{"compound": "NbIr₂Cu", "space_group": "I4/mmm, #139", "method": "r²SCAN", "colour CIELAB (L*)": 78, "colour CIELAB (a*)": 0.00, "colour CIELAB (b*)": -3, "colour CIELAB (C*)": 3}
{"compound": "Hf₆Al₆N", "space_group": "Fd3̄m, #227", "method": "r²SCAN", "colour CIELAB (L*)": 77, "colour CIELAB (a*)": -2, "colour CIELAB (b*)": -1, "colour CIELAB (C*)": 2}
{"compound": "Y₂Ga₇", "space_group": "P3̄m1, #164", "method": "r²SCAN", "colour CIELAB (L*)": 85, "colour CIELAB (a*)": -1, "colour CIELAB (b*)": 2, "colour CIELAB (C*)": 2}
{"compound": "Ti₄AlC₂P", "space_group": "P6̄m2, #187", "method": "r²SCAN", "colour CIELAB (L*)": 74, "colour CIELAB (a*)": 2, "colour CIELAB (b*)": -1, "colour CIELAB (C*)": 2}